Computed values

When Ga2NiHf6 (20-21) [P-62m] (non-spin-polarized) is calculated with r²SCAN, the surface formation energy is 2.1 J/m^2.
When Ga2CoFe5 [Pbam] (double counting: fixed, bands: r2scan, kelvin: 600) is calculated with r2SCAN+DMFT at 600 K with a fixed double counting, paramagnetic, the DMFT spectral gap in the paramagnetic state is 0.0 eV, the max. long-lived local moment m_z (DMFT, PM phase) is 1.70 μB and the largest DMFT instantaneous on-site magnetic moment (z component) is 2.28 μB.
We ran r²SCAN on Ag3SrF6 [Cmmm] and found that its maximum atomic magnetic moment μ_max is 0.46 μB, its magnetization is 0.00 T and its energy of the lowest non-ferromagnetic order relative to the ferromagnetic state is -1 meV per magnetic atom.
When IrBa2O5 [Pnma] (temperature: 300) is calculated with r2SCAN+rVV10, the r2SCAN BTE 4ph share of heat-carrying phonon scattering at T = 300 K is 9.4 % and the phonon mean free path at 50% cumulative lattice thermal conductivity at 300 K (BTE, r2SCAN) is 18.9 nm.